Computed values

formula  system  theory  remark  conduction band minimum below the vacuum level [eV]
GeBi2Se2Te2  sheet  rVV10  doubtful  5.78
CuGaBr4  sheet  DFT (PBEsol)  -  4.80
BePO3  sheet  revPBE  -  3.08
HfSnS4  sheet  RPBE  -  6.10
ZrSSe  sheet, under an in-plane biaxial strain of +0.5%  HSE06 hybrid DFT  doubtful  4.94
HfSe2  sheet  DFT (PBE)  -  4.94
HfZr2S6  sheet, uniaxially strained in-plane by +1.5%, normal to a shortest lattice vector  DFT-LDA  -  5.51
boron antimonide  sheet, under an in-plane biaxial strain of +2.4%  DFT (PBE)  -  4.23
Sb2STe2  sheet, under an in-plane biaxial strain of -0.75%  r2SCAN+D3(BJ)  doubtful  3.88
SnS2  sheet  TPSS  -  5.19
germanium monoselenide  sheet, under an in-plane biaxial strain of +0.8%  PW91  -  3.50
BaGeO2  sheet  rev-vdW-DF2  -  1.48
ordered In0.75Ga0.25Se  sheet, uniaxially strained in-plane by +2.4%, normal to a shortest lattice vector  DFT (PBE)  doubtful  4.63
Bi2Te2Se  sheet  HSE06 hybrid DFT  -  4.40
W2S3Se  sheet  PBE0@PBE  doubtful  2.88
Ga3TeSeS  sheet  revPBE  -  3.71